Simulation summary

Formula & Space group & Method & ΔEf [eV per atom] \\
\hline
trigonal AsGaN3Sb3 & No. 156 & PET-OMAD-S (machine-learned potential) & 0.3 \\